Computed values

transition-state theory with Eckart tunneling on r²SCAN-D4//ωB97X-D3(BJ) run on reaction MoF₅(g) + SiH₄(g) → Mo(SiH₃)F₄(g) + HF(g) (remark: not checked against measurements) finished: decadic logarithm of the reaction rate constant in cm³ per molecule per second at 100 °C in the high-pressure limit = -30.5, decadic logarithm of the reaction rate constant in cm³ per molecule per second at 200 °C in the high-pressure limit = -26.9, decadic logarithm of the reaction rate constant in cm³ per molecule per second at 300 °C in the high-pressure limit = -24.4, decadic logarithm of the reaction rate constant in cm³ per molecule per second at 400 °C in the high-pressure limit = -22.7
rev-vdW-DF2//r²SCAN+rVV10 run on (101)-oriented α-cristobalite SiO₂ with a starting surface fluorine density of 4.9 atoms/nm² and HF then adsorbed to 0.6 molecules/nm², 1.63 nm² surface cell (remark: a rebuilt layer, which a real surface needn't reach) finished: vacuum potential energy step change from the unmodified surface, relative to the deep-slab potential = -0.24 eV
PBEsol run on wurtzite Al₀.₆₇Sc₀.₃₃N with 8.33% La on the cation sublattice, (0001) film, equibiaxial strain -1%, one SQS realization (Al₂₈Sc₁₆La₄N₄₈), lowest unconstrained path found for polarization switching in 48 f.u. (remark: not checked against measurements) finished: polarization reversal barrier = 59.5 meV per formula unit
HSE06 + Boltzmann transport with a constant mean free path run on LaPd2Ge2 in I4/mmm, r2SCAN structure (remark: not checked against measurements) finished: transverse orbital magnetoresistance Δρ/ρ at Bλ = 100 T nm (averaged over three axes) = 0.69 %, transverse orbital magnetoresistance Δρ/ρ at Bλ = 1000 T nm (averaged over three axes) = 19 %, longitudinal orbital MR (three-axis average, field × mean free path = 100 T nm) = 0.21 %, longitudinal orbital MR (three-axis average, field × mean free path = 1000 T nm) = 7.7 %